compound, case, functional, remark, s-orbital spin population in the atom's PAW sphere [electrons], l = 1 projected spin population in the atom's PAW augmentation sphere [electrons]
amorphous InGaZnO4 generated with a cooling rate of 3 K/ps, "O atom (neighbours Zn at 2.03 Å (which has 4 O), Ga at 2.04 Å (5 O), In at 2.13 Å (4 O), Ga at 2.30 Å (4 O); 2.44 Å from the defect) at an O vacancy (charge +1; the missing O was bonded to 1 Ga and 2 Zn; nearest metals Ga at 1.5 Å, Zn at 2.0 Å, Zn at 2.0 Å, Ga at 2.9 Å and Ga at 3.0 Å)", LAK on r²SCAN geometries, a learned potential made the glass; this form is never the stable one in HSE06, 0.009, 0.061